At the HSE06-D3(BJ)//r2SCAN+rVV10 level, the etch step CH3F(g) → CH3 (on 1 Si) + F (on 1 Si) (CH3F breaking its C-F bond) on p(2×2) asymmetric-dimer reconstruction of bare Si(100) (cell area 1.18 nm²) (remark: not checked against measurements; its electronic state is in doubt) shows a best-site reaction energy, ΔE_r, with the separated reactants as the zero of energy of -3.73 eV. According to ωB97M-V//r2SCAN+rVV10, the reaction O-H* + HfCl4 → O-HfCl3* + HCl at a full inhibitor layer of aniline (bound by aniline + OH* → C6H6N* + H2O; 4.2 per nm²), less one molecule per cell, on amorphous HfO2 with 6.7 OH per nm² (1.19 nm² cell) (remark: not checked against measurements; one patch of a glass that a learned potential made) has a reaction energy between isolated reactants and isolated products of -0.98 eV. According to rev-vdW-DF2//r2SCAN+rVV10, the reaction Ru(tmm)(CO)3 → Ru(tmm)(CO)2* + CO (Ru(tmm)(CO)3 = tricarbonyl(trimethylenemethane)ruthenium) at a full inhibitor layer of (dimethylamino)trimethylsilane (bound by SiMe3(NMe2) + H* → SiC3H9* + C2H7N; 2.7 per nm²), less one molecule per cell, on native oxide of tungsten, modeled as amorphous WO₃ with 4.1 OH per nm² (supercell area of 1.46 nm²) (remark: not checked against measurements; one patch of a glass that a learned potential made) has an energy of the adsorbed products relative to the separated reactants of 0.79 eV and a reaction energy between isolated reactants and isolated products of 0.93 eV. At the optB88-vdW//rev-vdW-DF2 level, the surface reaction H₂O* + Cl* ⟶ HCl* + OH* on the W(110) slab (remark: not checked against measurements) shows an energy change of the surface reaction, each species adsorbed on its own of 1.01 eV. According to r2SCAN+rVV10, the reaction Hf(NMe2)4 → Hf(NMe2)3* + NMe2* (Hf(NMe2)4 = tetrakis(dimethylamido)hafnium) at a full inhibitor layer of ethanol (bound by EtOH → C2H5O* + ½ H2; 5.7 per nm²), less one molecule per cell, on bare (0001) face of ruthenium (supercell area of 1.57 nm²) (remark: not checked against measurements; a product has no bond to the surface, and might desorb; the inhibitors move aside, over an unknown barrier) has an energy of the adsorbed products relative to the separated reactants of -0.78 eV. According to r2SCAN+rVV10//rev-vdW-DF2, the dissociation of adsorbed CH₃C(CH)NH₂ into adsorbed CH₃C(C)NH₂ and H on Co(0001) (remark: not checked against measurements) has an energy change of the surface reaction, each species adsorbed on its own of 0.07 eV. At the rev-vdW-DF2 level, the reaction SiH2Cl* → SiHCl* + H* on Si-terminated C54-TiSi2(111) (remark: not checked against measurements) shows an energy change of the surface reaction, each species adsorbed on its own of -0.24 eV. According to optB88-vdW//rev-vdW-DF2, the reaction Mo((CH3)3CN)2(N(CH3)2)2* → Mo((CH3)3CN)2(CH3NCH2)(N(CH3)2)* + H* on Mo(110) precovered with 24.0 B per nm² (A = 1.75 nm²) (remark: this method puts whole depositions too far uphill; the search may have missed a lower arrangement of the layer) has an energy change of the surface reaction, each species adsorbed on its own of -0.23 eV. According to RPBE//rev-vdW-DF2, the reaction SiHI3* → SiI3* + H* on Si-terminated NbSi2(10-12) (remark: not checked against measurements; an adsorbate has partly split) has an energy change of the surface reaction, each species adsorbed on its own of -0.64 eV. According to r2SCAN+rVV10//rev-vdW-DF2, Mo(NH)Br(ad) → MoNBr(ad) + H(ad) on β-Mo₂N(001) (Mo/N-terminated) (remark: this method puts whole depositions too far uphill) has an energy change of the surface reaction, each species adsorbed on its own of -0.01 eV. At the PBE0-D3(BJ) on r2SCAN+rVV10 geometries level, the reaction Si-O + H2 → Si-H + H-O of one molecule with one Si-O bond in OSG network (SiCOH) of composition Si₃₀C₁₀O₅₅H₃₀ with a third as many CH3 groups as silicon atoms (single typical site: bond length 1.61 Å, Si under attack with 4 O neighbors, departing O with 2 Si neighbors and a bond angle of 142°) (remark: the same calculation in r2SCAN+rVV10 missed its lab check on reaction energies; the glass is a bond-switching model) shows a reaction energy relative to the gas-phase molecule and the pristine glass (negative = exothermic) of 1.24 eV. At the optB88-vdW//rev-vdW-DF2 level, the reaction Rh(CH2CHCHCH2)(Cp)* + O* → Rh(CH2CHCHCH2)* + cyclo[CH(O)CHCHCHCH]* on Rh(111) (remark: this method puts whole depositions too far uphill) shows an energy change of the surface reaction, each species adsorbed on its own of 0.38 eV. According to RPBE//rev-vdW-DF2, SiH₂Cl₂_ads → SiHCl₂_ads + H_ads on silicon-terminated NiSi₂(111) (remark: not checked against measurements) has an energy change of the surface reaction, each species adsorbed on its own of -0.63 eV. At the RPBE//r2SCAN+rVV10 level, the etch step Cl2(g) → 2 Cl (each on 1 Al and 2 Ni) (Cl2 breaking its Cl-Cl bond) on bare NiAl(110) (0.92 nm² cell) (remark: not checked against measurements) shows a reaction energy ΔE_r from the isolated reactants to the product of -2.84 eV. At the rev-vdW-DF2 level, N(CH₃)₂ ligand loss from Al(N(CH₃)₂)Br* to give AlBr* and N(CH₃)₂* on the Al-terminated (110) surface of Al₃Ta (remark: this method puts whole depositions too far uphill; the surface itself rearranges) shows an energy change of the surface reaction, each species adsorbed on its own of 0.64 eV. According to r2SCAN+rVV10, the etch step (*N)2(*NH)Si(NH2) + HCl(g) → (*N)(*NH)SiCl(NH2) + *NH (HCl breaking the Si-N back bond (to *N)) on Si₃N₄(0001) (β phase) covered by NH₂ at 6.0 per nm² and NH at 6.0 per nm² (cell area 1.50 nm²) (remark: not checked against measurements) has a reaction energy ΔE_r from the isolated reactants to the product of 0.51 eV. According to rev-vdW-DF2//r2SCAN+rVV10, the reaction Al (adatom) + Ge (top layer) → Al (top layer) + Ge (adatom) (an adatom's exchange into the top layer) on clean Ge-terminated Si(001)-(2×1) (surface supercell of 2.36 nm²) (remark: not checked against measurements) has a reaction energy (ΔE_rxn) of 0.14 eV. At the r2SCAN+rVV10 level, the reaction O-H* + Ru(C6H6)(chd) → O-Ru(chd)(C6H6·H)* (Ru(C6H6)(chd) = (benzene)(1,3-cyclohexadiene)ruthenium) on methylated a-SiO₂ representing SiOCH, with surface densities of 2.8 nm⁻² for Si-CH₃ and 1.4 nm⁻² for OH (supercell area of 1.45 nm²) (remark: not checked against measurements; one patch of a glass that a learned potential made; the slab may have a lower form) shows an energy of the adsorbed products relative to the separated reactants of -0.03 eV. According to r2SCAN+rVV10, the reaction [I]* + Hf(NMe2)4 → NMe2* + [I]Hf(NMe2)3 (Hf(NMe2)4 = tetrakis(dimethylamido)hafnium) at a full inhibitor layer of iodoethane (bound by EtI → C2H5* + I*; 2.7 per nm²) on bare (111) face of copper (supercell area of 1.48 nm²) (remark: not checked against measurements) has a reaction energy between isolated reactants and isolated products of 0.79 eV. At the RPBE//rev-vdW-DF2 level, the reaction Si(CH3)3(N(C(CH3)(NCH3))(CH3))* → Me-amd* + Si(CH3)3* on Ir(111) (Me-amd: N,N'-dimethylacetamidinate) (remark: not checked against measurements) shows an energy change of the surface reaction, each species adsorbed on its own of -1.59 eV. At the r2SCAN+rVV10//rev-vdW-DF2 level, the reaction Ti(CH3CH(CH3)O)3(NH2)* → Ti(CH3CH(CH3)O)3(NH)* + H* on N/Ti-terminated TiN(100) (remark: this method puts whole depositions too far uphill) shows an energy change of the surface reaction, each species adsorbed on its own of 0.77 eV. According to RPBE//rev-vdW-DF2, *SiBrN(CH₃)₂ → *N(CH₃)₂ + *SiBr on the Si-terminated (112) facet of tetragonal-phase MoSi₂ (remark: not checked against measurements; the surface itself rearranges) has an energy change of the surface reaction, each species adsorbed on its own of -0.26 eV. At the RPBE//rev-vdW-DF2 level, the reaction cyclo[CH(Si)CHCHCHCH]* → (Cp)* + Si* on Ni-terminated δ-Ni2Si(100) (axes b < a < c) (remark: not checked against measurements; the surface itself rearranges) shows an energy change of the surface reaction, each species adsorbed on its own of 0.25 eV. At the rev-vdW-DF2 level, the conversion of SiCH₃* + H* to CH₄* + Si* over IrSi(011) with Si termination (b the shortest axis, c the longest) (remark: not checked against measurements) shows an energy change of the surface reaction, each species adsorbed on its own of 0.37 eV.